YFeAl$_{3}$ (Pnma)
functional: DFT-r2SCAN
antiferromagnetic ordering temperature: 446 K
magnetic transition temperature (MFA): 617 K
θ$_{CW}$: 257 K
magnon bandwidth W: 314 meV
maximum spin-wave velocity: 40 km s⁻¹

BiPdS (P2$_{1}$3)
functional: DFT-r2SCAN
volume-normalised absorption cross-section of a small spherical particle in water over 400–700 nm: 14 μm²/μm³
volume-normalised absorption cross-section of a small spherical particle in water over 700–1350 nm: 5.4 μm²/μm³

HfRuSi (P$\bar{6}$2m)
functional: DFT-r2SCAN
stiffness coefficient c$_{11}$: 371 GPa
stiffness coefficient c$_{12}$: 129 GPa
stiffness coefficient c$_{13}$: 156 GPa
stiffness coefficient c$_{33}$: 303 GPa
stiffness coefficient c$_{44}$: 135 GPa

Y$_{2}$AgGa$_{3}$ (P6$_{3}$/mmc)
functional: DFT-r2SCAN
EFG tensor eigenvalue V$_{zz}$ for Ag: 4.17 ×10²¹ V/m²
η$_{Q}$(Ag): 0.00
EFG tensor eigenvalue V$_{zz}$ for Ga: 6.52 ×10²¹ V/m²
η$_{Q}$(Ga): 0.53
abs(C$_{Q}$) for Ga: 27.0 MHz
highest nuclear quadrupole resonance frequency of gallium: 14.1 MHz